{"compound": "Pnma IrGe(011) on P63mc AlN(11-20)", "method": "r2SCAN+rVV10 with HSE06 band edges", "remark": "this method failed a lab check: a barrier's change between two metals on one substrate", "E_c − E_F at the interface [eV]": 2.89, "E_F − E_v at the interface [eV]": 2.76}
{"compound": "film of Ti3AlN(100) on BaSnO3(100)", "method": "r2SCAN+rVV10 with HSE06 band edges", "remark": "this method failed a lab check: a barrier's change between two metals on one substrate", "E_c − E_F at the interface [eV]": -0.754, "E_F − E_v at the interface [eV]": 3.34}
{"compound": "film of NiSi(111) on InF3(10-14)", "method": "r2SCAN+rVV10 with HSE06 band edges", "remark": "this method failed a lab check: a barrier's change between two metals on one substrate", "E_c − E_F at the interface [eV]": 0.655, "E_F − E_v at the interface [eV]": 5.78}
{"compound": "film of Au(110) on Na2Te(110), coincidence cell 4", "method": "r2SCAN+rVV10 with HSE06 band edges", "remark": "this method failed a lab check: a barrier's change between two metals on one substrate", "E_c − E_F at the interface [eV]": 0.977, "E_F − E_v at the interface [eV]": 1.74}